Crystal & Symmetry & Case & Functional & Remark & Result \\
\hline
clean rutile GeO2(110) slab & - & ordered monolayer of the thiol C18H38S (R-SH → RS* + H*, R = octadecyl, H* on a surface anion), 3.74 × 10¹⁴ molecules/cm², 2 per cell & rev-vdW-DF2 & this kind of calculation missed its lab check; sensitive to the slab's thickness & height of the monolayer's topmost atom above that of the uncoated surface, excluding hydrogen atoms 16.0 Å \\
gaseous CH2CHO & - & name: vinoxy radical & binary-encounter-Bethe (BEB) theory on G0W0 levels//ωB97X-D3(BJ) & not checked against measurements & total electron impact ionisation cross-section at 12 eV 0.183 Å²; total electron impact ionisation cross-section at 15 eV 0.614 Å²; total electron impact ionisation cross-section at 20 eV 1.80 Å²; total electron impact ionisation cross-section at 30 eV 3.84 Å²; total electron impact ionisation cross-section at 50 eV 5.74 Å²; total electron impact ionisation cross-section at 70 eV 6.29 Å² \\
zinc-blende GaAs & F-43m & interstitial Ta, charge +1, spin 1, about C3v symmetry, nucleus: Ga with 4 As at 2.39 to 2.61 Å and 1 Ta at 2.52 Å, 2.52 Å from the atom with the most spin & PBEsol on HSE06 geometries & the isotropic part lacks core polarization & ⁶⁹Ga isotropic hyperfine coupling -85.9 MHz; dipolar hyperfine coupling T(⁶⁹Ga) (A∥ = A_iso + 2T) 0.36 MHz \\
hydroxylated monoclinic HfO2(-111), with 2.3 terminal OH and 2.3 bridging OH per nm² & - & reaction O-H* + O-ZrCl3* → (O)2ZrCl2* + HCl (later ligand exchange; following O-H* + ZrCl4 → O-ZrCl3* + HCl; the grafted Zr is bonded to two O and one OH of the surface), 1.31 nm² cell & r2SCAN+rVV10 & - & slab HOMO energy vs. vacuum after reaction (any gas-phase product removed) -7.83 eV; slab LUMO energy relative to vacuum after the reaction step (any gaseous product removed) -3.56 eV; change in outward dipole moment per cell from the pre-reaction to the post-reaction surface (any gaseous product removed) -0.03 e Å \\
amorphous Hf2Si2O5N2 & - & reaction Si-O + HCl → Si-Cl + H-O of one molecule with one Si-O bond, lowest found in a search over such bonds & rev-vdW-DF2 on r2SCAN+rVV10 geometries & barely checked against measurements; a learned potential made the glass; probably about 0.2 eV too low, to judge by coupled cluster on molecules; the search is unsure in glasses with a metal; the molecule may have easier ways to react; the attacked bond doesn't fully break; a higher saddle may lie on the way & energy of the transition state with respect to the separated reactants (free molecule and glass) 0.64 eV \\
Co/Co(1 ML)/Ru(0001) with the overlayer pseudomorphic, single adatom & - & - & r2SCAN+rVV10 & this method missed its lab check on metal adatoms; it's partly embedded in the top layer; the added element's arrangement is assumed & adsorption energy relative to the free atom (negative = bound) -4.210 eV \\
(001)-oriented anatase TiO2 after surface hydroxylation (4.7 × 10¹⁴ terminal OH groups/cm²) & - & surface Ti atom (bonded to 6 O; 1.5 Å below the adsorbate-free surface's top heavy atom) beside intact adsorbed Si(nPr)Cl3, coverage 0.78 × 10¹⁴ cm⁻² & HSE06 ΔSCF on r2SCAN+rVV10 geometries & its lab check passed, but had no case like this; the real surface's full reconstruction is left out; less sure, as electrons probably drifted into a level that the hole pulls down; less sure for a transition metal in a compound & Ti 2p3/2 BE shift from the substrate signal -0.21 eV \\
Si dangling bond backed by Si_2O, with added OH, in the interface region of HfSiO4 on a Si(001) substrate & - & 0.6 Å inside the Si from interface 2, where its bottom (001) surface meets HfSiO4 & HISS & one site in one model; shallow levels aren't counted; a lower structure may be missing & equilibrium charge state for any Fermi level position in the Si gap 0.00 e \\